{"compound": "surface reaction PF3* → PF2* + F* on the Si-terminated PtSi(011) surface (axes b < a < c)", "method": "rev-vdW-DF2", "d(F–P) at the transition state for the bond being cleaved [Å]": 1.85, "transition-state imaginary-mode wavenumber with immobile slab atoms, sign dropped [1/cm]": 143, "net Bader charge of the adsorbate at the transition state [e]": -0.21, "ΔE_ZPE‡ for the forward reaction [eV]": -0.07}